We ran PET-OMat-S (machine-learned potential) on Mg4Pd3Cu [R-3m] and found that its elastic constant C44 is 20.40 GPa, its Poisson's ratio (Hill average) is 0.389, its longitudinal speed of sound in a polycrystal is 4.288 km/s, its transverse speed of sound in a polycrystal is 1.829 km/s and its elastic Debye temperature is 243.9 K.
When Cd3ZnS2Te2 [R3m] is calculated with Stillinger-Weber (force field), the elastic constant C44 is 26.71 GPa, the Poisson's ratio (Hill average) is 0.280, the longitudinal speed of sound in a polycrystal is 4.098 km/s, the transverse speed of sound in a polycrystal is 2.264 km/s and the elastic Debye temperature is 248.0 K.